Simulation summary

WSnS4 in P1 by r2SCAN+rVV10 => volume per atom 20.8 Å3/atom
AlTa3 in No. 63 by PBEsol => volume per atom 17.0 Å3/atom